{"formula": "Heusler AlHfCu2", "xc": "r²SCAN", "cell volume per atom [A^3/atom]": 14.6}
{"formula": "sodium sulfide (Na2S)", "sg": "P-62m", "case": "temperature: 300", "xc": "Boltzmann equation in r2SCAN", "orientationally averaged κ_lat at room temperature from r2SCAN [W/(m·K)]": 1.49}
{"formula": "Sr2H3Br", "sg": "P-3m1", "xc": "evGW0 from r2SCAN", "evGW0 direct band gap [eV]": 4.32}
{"formula": "SnRa3Se3S", "sg": "R3m", "xc": "r2SCAN+rVV10", "calculated Eg (direct) [eV]": 1.68}
{"formula": "Na2B2Se7", "sg": "C2/c", "xc": "r2SCAN+rVV10", "formation energy per atom [eV/atom]": -0.50}
{"formula": "rubidium rhodium arsenide (RbRh2As2)", "sg": "I4/mmm", "xc": "r2SCAN+rVV10", "D_calc [g/cm3]": 6.63, "energy above the lowest-energy combination of other phases [meV per atom]": -124, "cohesive energy [eV/atom]": 4.41, "N(EF) [per eV per atom]": 0.29}
{"formula": "ScRuTe", "sg": "F-43m", "xc": "r²SCAN", "formation energy per atom [eV/atom]": -0.70}
{"formula": "intermetallic Ag2GaAl2", "sg": "I4/mmm", "xc": "r2SCAN+rVV10, from the Fermi surface", "average plasma frequency [eV]": 8.95}
{"formula": "LiBS2", "sg": "I-42d", "xc": "GGA-PBEsol", "D_calc [g/cm3]": 2.35}
{"formula": "HfRe", "sg": "Pm-3m", "xc": "GGA-PBEsol", "formation energy per atom [eV/atom]": -0.28}
{"formula": "cesium yttrium telluride (CsYTe2)", "sg": "R-3m", "xc": "r2SCAN+rVV10", "formation energy per atom [eV/atom]": -1.67}
{"formula": "ordered Ga0.5Al0.5Cl3", "sg": "P312", "xc": "r2SCAN+rVV10", "magnetic moment per atom [μB/atom]": 0.00}
{"formula": "rubidium lutetium oxide (RbLuO2)", "sg": "R-3m", "xc": "the Bethe-Salpeter equation (on r2SCAN's bands)", "BSE-calculated electron–hole binding energy of the lowest-lying spin-singlet exciton [eV]": 0.668, "first bright exciton energy above S1 [meV]": 0.000, "energy of the first non-dark singlet exciton relative to the lowest singlet [meV]": 0.000}
{"formula": "intermetallic MnIrGa", "sg": "I-4m2", "xc": "r²SCAN", "cell volume per atom [A^3/atom]": 16.9}
{"formula": "RbKWO4", "sg": "C2/m", "xc": "r²SCAN", "remark": "without LO-TO splitting", "highest Γ-point phonon frequency [cm^-1]": 939}
{"formula": "MoTeO6", "sg": "R-3", "xc": "r2SCAN+rVV10", "cell volume per atom [A^3/atom]": 11.8}